- CoAgAl2 (space group P4/mmm), (110) surface, 8.1 Å film: DFT (PBEsol) work function 4.8 eV
- GeSi5N8 (space group Pm), neutral N vacancy (site 8 of 8), 28-atom cell: mBJ (remark: doubtful: the moment doesn't fit the electron count, so bands are partly filled on this k-mesh) theoretical widest gap near the Fermi level 1.927 eV, theoretical gap between filled and empty levels 0.000 eV
- BAs (space group P63/mmc), sheet, 1 layer: rVV10 cleavage energy 0.3 J/m2
- Mg2CdZnS4 (space group R3m), Sb substituting for S (next to 1 Mg and 3 Zn), 1 in 16: PET-OMat-S (machine-learned potential) substitution energy 2.8 eV
- RhCo (112̄0) surface (space group R3̄m, #166), thickness t = 7.8 Å: DFT (PBEsol) mean distance to the nearest neighbour 2.458 Å, distance between the film's outermost nuclei 6.441 Å, shortest distance between two atoms 2.380 Å
- simple cubic Ge (space group Pm-3m), neutral B interstitial, 32-atom cell: DFT (PBE) density of states within about 0.4 eV of the Fermi level 0.441 states/eV per atom
- In (110) surface (space group Im3̄m, #229), thickness t = 15.8 Å: DFT (PBEsol) surface energy 0.4 J/m2; vs experimental value: In (I4/mmm): mean surface energy = 0.6 J/m²
- Ti₈N₅ (space group P4̄m2, #115), neutral vacant nitrogen site (site 3 of 4), supercell of 26 atoms, under titanium-rich conditions: r2SCAN meta-GGA formation energy 0.2 eV